{"formula": "RbSnCl3", "sg": "P21/m", "xc": "PBEsol+D3(BJ)", "remark": "doubtful: it includes the strain energy of another functional's geometry", "ΔEf [eV atom⁻¹]": -1.53}